| formula | symmetry | system | method | remark | formation enthalpy [eV] |
|---|---|---|---|---|---|
| cubic K3Sb | Fm-3m, #225 | neutral K vacancy (V_K) (next to 8 K), in the potassium-rich limit, using a cell of 32 atoms | PBE | doubtful: it includes the strain energy of another functional's geometry | 0.4 |
| GaAlP2 | R3m | neutral Ga vacancy, under +4.5% of biaxial strain in the (0001) plane ({111} on the underlying cubic axes), 28-atom cell, from the pure elements | SevenNet-0 (machine-learned potential) | - | 3.3 |
| ZnCdSe2 | P-4m2, #115 | neutral Se vacancy (V_Se), (001) biaxial strain ε = +3%, 32-atom cell, relative to the pure elements | r²SCAN+rVV10 | doubtful: it includes the strain energy of another functional's geometry | 3.1 |
| Zn4Se2TeS | I-42m, #121 | neutral Se-on-S antisite defect (Se_S), supercell size: 32 atoms, reference: pure elements | LDA | doubtful: it includes the strain energy of another functional's geometry | 0.4 |
| Ti2SeS | Imm2, #44 | neutral S vacancy (V_S), supercell size: 32 atoms, reference: pure elements | r2SCAN | - | 4.9 |
| GaLaSrO4 | I4mm, #107 | neutral O vacancy (V_O) (next to 2 Ga), supercell size: 35 atoms, reference: pure elements | WC | doubtful: it includes the strain energy of another functional's geometry | 5.1 |
| HfSSe | P-3m1, #164 | neutral S vacancy (V_S), supercell size: 24 atoms, reference: pure elements | PET-OMat-S+D3(BJ) (machine-learned potential) | - | 4.1 |
| Cu | Fm-3m | neutral Cu interstitial, 27-atom cell, from the pure elements | GFN1-xTB (tight binding) | - | 2.2 |
| Ag2S | Cmcm | neutral S-on-Ag antisite (3-fold site), under -1% of biaxial strain in the (001) plane, 24-atom cell, S-rich | PBE+D3(BJ) | doubtful: it includes the strain energy of another functional's geometry | 1.0 |
| Sc2Ge2Te5 | P-3m1, #164 | neutral Sc vacancy (V_Sc), supercell size: 36 atoms, reference: pure elements | rev-vdW-DF2 | - | 4.2 |
| MoWO6 | P4mm, #99 | neutral Mo self-interstitial (Mo_i), (001) biaxial strain ε = -1.5%, 32-atom cell, relative to the pure elements | PBE | - | 2.0 |
| Cu4SbAs | P4mm | neutral Sb vacancy, 24-atom cell, from the pure elements | PET-OMAD-S (machine-learned potential) | - | 1.5 |
| Zn2Mg2S3Se | P3m1, #156 | neutral S vacancy (V_S) (next to 1 Mg and 3 Zn), supercell size: 32 atoms, reference: pure elements | PBEsol+D3(BJ) | doubtful: it includes the strain energy of another functional's geometry | 4.3 |
| InBAs2 | P3m1, #156 | neutral O interstitial (O_i), supercell size: 36 atoms, reference: pure elements | LDA | doubtful: it includes the strain energy of another functional's geometry | -1.9 |
| Zr2CSi | Pmc21 | neutral Si vacancy, 32-atom cell, from the pure elements | PBEsol | - | 1.6 |
| HfSi5N8 | I-4 | neutral Li interstitial, 28-atom cell, from the pure elements | TPSS | doubtful: it includes the strain energy of another functional's geometry | 2.8 |